| Crystal | Symmetry | Method | Remark | Total magnetic moment per atom [μB per atom] |
|---|---|---|---|---|
| monoclinic Er<sub>3</sub>CuGe<sub>3</sub> | No. 12 | r2SCAN | 4f moments left out | 0.00 |
| V3Cr2 | I4/mmm | r2SCAN | - | 0.18 |
| orthorhombic gold(II) sulfate | No. 61 | r2SCAN+rVV10 | - | 0.00 |
| Gd8TaNb7O32 | C2 | r2SCAN | the magnetic order is undecided | 0.00 |
| GdMn3V4O12 | Im-3 | HSE06 | - | 1.35 |
| triclinic MnB<sub>11</sub>S<sub>12</sub>O<sub>54</sub> | No. 1 | r2SCAN+rVV10 | the magnetic order is undecided | 0.05 |
| tetragonal ErSF | No. 129 | r2SCAN | 4f moments left out | 0.00 |
| Fe7Sc(PO4)8 | P1 | r2SCAN+U | the magnetic order is undecided | 0.10 |
| BaCr(PO4)2 | C2/m | r2SCAN+U | the magnetic order is undecided | 0.17 |
| tetragonal Ba<sub>2</sub>RuO<sub>5</sub> | No. 107 | r2SCAN | - | 0.00 |
| rhombohedral Ta<sub>8</sub>Fe | No. 148 | r2SCAN | - | 0.00 |
| orthorhombic Ca<sub>2</sub>HfO<sub>4</sub> | No. 55 | r2SCAN | - | 0.00 |
| orthorhombic Cs<sub>2</sub>CoO<sub>3</sub> | No. 64 | r2SCAN | - | 0.00 |
| orthorhombic Sr<sub>3</sub>Cu<sub>4</sub>Ge<sub>4</sub> | No. 71 | r2SCAN | - | 0.00 |
| tetragonal Ta<sub>2</sub>VB<sub>2</sub> | No. 127 | r2SCAN | - | 0.00 |
| triclinic InSn<sub>2</sub>Ge<sub>4</sub>Te<sub>8</sub> | No. 2 | r2SCAN+rVV10 | - | 0.00 |
| BaCdTl3 | I4mm | r2SCAN | - | 0.00 |
| orthorhombic Ti<sub>4</sub>CO | No. 74 | r2SCAN | the magnetic order is undecided | 0.13 |
| cubic Co<sub>2</sub>MnIn | No. 225 | r2SCAN | the magnetic order is undecided | 0.00 |
| double perovskite Ba<sub>2</sub>LuSbO<sub>6</sub> | - | r2SCAN | - | 0.00 |
| La2Ni4GeP3 | P4mm | r2SCAN | - | 0.00 |
| cubic Sr<sub>6</sub>ZrO<sub>8</sub> | No. 225 | r2SCAN0 | - | 0.00 |
| tetragonal MgAl<sub>2</sub>SiN<sub>4</sub> | No. 121 | r2SCAN | - | 0.00 |
| HoFeSi3 | I4mm | r2SCAN | 4f moments left out | 0.00 |
| C14 Ti<sub>2</sub>Ni<sub>3</sub>Si | - | PBEsol | - | 0.00 |
| cubic Pd<sub>3</sub>Zn | No. 221 | r2SCAN | - | 0.00 |
| rhombohedral YBiTe<sub>3</sub> | No. 160 | rev-vdW-DF2 | - | 0.00 |
| monoclinic Na<sub>2</sub>Cu<sub>2</sub>ThTe<sub>4</sub> | No. 12 | r2SCAN | - | 0.00 |
| orthorhombic ordered Cd<sub>0.8</sub>Zn<sub>0.2</sub>S | No. 36 | r2SCAN | - | 0.00 |
| tetragonal ZnIn<sub>2</sub>SnAs<sub>4</sub> | No. 121 | r2SCAN | - | 0.00 |
| Ti3V2Ge3 | P63/mcm | r2SCAN | - | 0.00 |
| orthorhombic Ba<sub>2</sub>La<sub>2</sub>O<sub>5</sub> | No. 62 | HSE06 | - | 0.00 |